We ran DFT-r2SCAN on Ir3PdSi4 (iridium palladium silicide) in Pm and found that its field gradient Vzz (Pd) is 8.21 ×10²¹ V/m², its field gradient's asymmetry (Pd) is 0.38, its quadrupole coupling size (Pd) is 131 MHz and its highest NQR line (Pd) is 38.3 MHz. We ran r2SCAN+U+rVV10 on CoC8O4F4·4H2O in P-1 and found that its field gradient Vzz (Co) is -9.97 ×10²¹ V/m², its field gradient's asymmetry (Co) is 0.85, its quadrupole coupling size (Co) is 101 MHz and its highest NQR line (Co) is 20.0 MHz. When Cs2CaV2O7 (cesium calcium vanadium oxide) in P21/c is calculated with DFT-r2SCAN, the field gradient Vzz (Ca) is 1.33 ×10²¹ V/m², the field gradient's asymmetry (Ca) is 0.14, the quadrupole coupling size (Ca) is 1.31 MHz and the highest NQR line (Ca) is 0.281 MHz. We ran DFT-r2SCAN on the Ta-V compound Ta7V6 in R-3m and found that its field gradient Vzz (V) is 2.53 ×10²¹ V/m², its field gradient's asymmetry (V) is 0.23, its quadrupole coupling size (V) is 3.18 MHz and its highest NQR line (V) is 0.678 MHz.